Computed values

Ti4Fe (I4/m), -0.8% biaxial strain in the (001) plane / BEEF-vdW / average DOS within approximately ±0.2 eV of the Fermi level: 1.352 states/eV per atom / strain energy: 1.954 meV atom⁻¹ / mean in-plane stress σ∥ (positive = tensile): -1.923 GPa
L12 VRh3, -2.4% uniaxial strain along [001] / DFT (PBEsol) / average DOS within approximately ±0.2 eV of the Fermi level: 0.590 states/eV per atom / mean magnitude of the group velocity on the Fermi surface: 4.886 10⁵ m/s / strain energy: 8.065 meV atom⁻¹ / uniaxial stress σ (positive in tension): -8.176 GPa
monoclinic copper dialuminide (CuAl2) (No. 10) / MS2 / average DOS within approximately ±0.2 eV of the Fermi level: 0.279 states/eV per atom
monoclinic VNi (No. 11) / r2SCAN+SOC / average DOS within approximately ±0.2 eV of the Fermi level: 1.178 states/eV per atom
cubic NbNiCuIn (No. 216) / DFT (r2SCAN) / average DOS within approximately ±0.2 eV of the Fermi level: 0.522 states/eV per atom / mean magnitude of the group velocity on the Fermi surface: 3.895 10⁵ m/s
rhombohedral CaIrGe2 (No. 166) / DFT (PBEsol) / average DOS within approximately ±0.2 eV of the Fermi level: 0.584 states/eV per atom / mean magnitude of the group velocity on the Fermi surface: 4.117 10⁵ m/s / Hill-averaged shear modulus GH: 29.98 GPa / isotropic Young's modulus in the Voigt–Reuss–Hill (VRH) scheme: 80.65 GPa / C11: 190.7 GPa / C12: 106.3 GPa
orthorhombic VRu2 (No. 71), +0.8% biaxial strain in the (100) plane / DFT (PBEsol) / average DOS within approximately ±0.2 eV of the Fermi level: 1.380 states/eV per atom / mean magnitude of the group velocity on the Fermi surface: 3.272 10⁵ m/s / strain energy: 2.523 meV atom⁻¹ / mean in-plane stress σ∥ (positive = tensile): 4.000 GPa
Nb2CuC MAX phase / DFT (PBEsol) / average DOS within approximately ±0.2 eV of the Fermi level: 0.720 states/eV per atom / Hill-averaged shear modulus GH: 50.96 GPa / isotropic Young's modulus in the Voigt–Reuss–Hill (VRH) scheme: 140.4 GPa / C11: 310.4 GPa / C12: 170.1 GPa / C13: 129.3 GPa